crystal, symmetry, system, functional, remark, result
TaNiGa, P-62m, -, SevenNet-l3i5 (machine-learned potential), doubtful: it relaxed to a cell whose proportions differ from the given one's by over 8%, elastic constant C44 69.31 GPa; Poisson's ratio (Hill average) 0.408; longitudinal speed of sound in a polycrystal 4.452 km/s; transverse speed of sound in a polycrystal 1.756 km/s; elastic Debye temperature 243.8 K
FeIr8, I4/mmm, -, PBEsol, without LO-TO splitting, highest zone-center phonon 216 cm-1
MnCo4Al5, P4/mmm, -, PET-OMat-S (machine-learned potential), without LO-TO splitting, highest zone-center phonon 396 cm-1
Sc2GeO5, C2/c, +1% uniaxial strain along [010], SG4, -, "energy relative to the unstrained cell 0.620 meV/atom; uniaxial stress, positive in tension 1.750 GPa"
Sn3Si5C6Ge2, P3m1, -0.8% biaxial strain in the (0001) plane, PBEsol, -, density of states within about 0.4 eV of the Fermi level 0.160 states/eV per atom
La4Pt2Pd2As3P, C2, -1% biaxial strain in the (001) plane, r2SCAN, doubtful, energy relative to the unstrained cell 3.795 meV/atom
Pb2Si6C7Ge, R3m, -, r2SCAN, -, calculated band gap 0.00 eV
Zn6Hg2S6TeSe, Imm2, +0.8% biaxial strain in the (001) plane, r2SCAN, -, electron effective mass 0.13 m_e
Ta5Ag3, C2/m, "+1.6% biaxial strain in the (010) plane, other dimensions held", LDA, -, calculated band gap 0.00 eV
Ti2NbAl, P4/mmm, -, MACE-MPA-0 (machine-learned potential), -, elastic constant C44 75.91 GPa; Poisson's ratio (Hill average) 0.331; longitudinal speed of sound in a polycrystal 5.960 km/s; transverse speed of sound in a polycrystal 2.997 km/s; elastic Debye temperature 387.4 K
Rb3KCu2Sb2, Pm, -1.2% uniaxial strain along [100], TASK, -, calculated band gap 1.95 eV
PbTiAs2O8, C2/m, -, HSE06, -, calculated smallest direct gap 4.135 eV; median energy of the optical transitions 8.834 eV
Ta3CrAl2C2, P3m1, -, SevenNet-l3i5 (machine-learned potential), -, formation energy -0.44 eV/atom
LuY5Bi6, C2/m, -, r2SCAN, -, mean distance from the Lu site to its 6 nearest neighbours 3.124 Å
Rh2Al2Si, P-3m1, -, PBEsol, -, elastic constant C33 294.9 GPa; elastic constant C44 89.74 GPa; Poisson's ratio (Hill average) 0.315; longitudinal speed of sound in a polycrystal 6.576 km/s; transverse speed of sound in a polycrystal 3.417 km/s; elastic Debye temperature 464.8 K
MgZnSc4Se8, F-43m, "+1% biaxial strain in the (001) plane, other dimensions held", r2SCAN, -, calculated smallest direct gap 0.976 eV